Calculated properties

With r2SCAN with HSE06 band edges, we obtain for Li_Mg in orthorhombic Mg8B5N10I (Imma, orthorhombic) (8i site at (0.2, 0.25, 0.03)) (remark: further charges may be stable) a photoluminescence linewidth at 300 K for recombination of a conduction-band electron with the defect in charge state 0 of 0.58 eV. Calculations on Al_Sn in orthorhombic TiSn7O16 (Immm, orthorhombic) (4i site at (0, 0, 0.25)) with r2SCAN with HSE06 band edges yield a photoluminescence linewidth at 300 K for recombination of a conduction-band electron with the defect in charge state 0 of 0.64 eV.